DFT results

LDA run on SrAg2AlSb in I4mm, (100) surface, 6.7 Å film (remark: doubtful) finished: electronic density of states near the Fermi level (within about 0.2 eV) = 0.388 states/eV per atom
GGA-PBEsol run on ZrTiSi2 in Pmn21, Ge substituting for Si (next to 2 Si, 4 Ti and 3 Zr), 12.5% Ge finished: electronic density of states near the Fermi level (within about 0.4 eV) = 0.367 states/eV per atom
RPBE run on GeC7 in P-43m, neutral C vacancy (next to 3 C and 1 Ge), 32-atom cell finished: calculated largest gap near E_F = 1.411 eV, calculated HOMO-LUMO gap = 0.000 eV
PBE+D3(BJ) run on 1T-Nb2CS2 in P-3m1, sheet, 2 layers finished: electron work function = 5.6 eV
PBE+D3(BJ) run on NbSSe in R3m, rhombohedral finished: a-axis lattice constant = 3.359 Å, lattice parameter c = 18.12 Å, ρ = 5.737 g/cm3, average distance from each atom to its closest neighbor = 2.506 Å, average interlayer spacing = 6.040 Å
GGA-PBEsol run on PdAu, (11-20) film, about 8 Å thick ({110} on the underlying cubic axes) finished: a-axis lattice constant = 4.851 Å, length of lattice vector b = 4.885 Å, average distance from each atom to its closest neighbor = 2.743 Å, distance between the outermost atomic planes = 6.986 Å
revPBE+D3(BJ) run on rocksalt BaTe (110) surface, 12.5 Å thick film finished: ionisation energy = 3.8 eV [expt.: BaTe (cubic, Fm-3m): ionisation energy 4.8 eV (298 K, photoelectric threshold)]
GGA-PBE run on Al4As3P in P-43m, cubic finished: orientationally averaged electronic relative permittivity ε_r,∞ = 9.161